Calculated properties

We ran anisotropic Eliashberg theory in r²SCAN on hexagonal LiAlB4 (space group P6/mmm) and found that its anisotropic Eliashberg Tc (r2SCAN) is 23.8 K.